First-principles data

| Formula | Case | Theory | Remark | Result |
|---|---|---|---|---|
| nitrogen substituting for oxygen in amorphous InGaZnO₄ with a low density of 5.24 g/cm³ | avg. over sites | HISS | a learned potential made the glass; not checked against measurements, and a related check on crystals missed | transition level below conduction band (+1/-1) 1.47 eV; transition level above valence band (+1/-1) 1.94 eV |
| amorphous SiO₂ with a methylated surface, used as a model of SiOCH, having 2.8 Si-CH₃ and 1.4 OH per square nanometer | imidazole adsorbed, 1.45 nm² supercell | r2SCAN+rVV10 | one patch of a glass that a learned potential made; the slab may have a lower form | shortest distance from the molecule's N to the surface's H 1.59 Å; shortest distance from the molecule's H to the surface's O 1.86 Å; net Bader charge of the adsorbed molecule 0.07 e |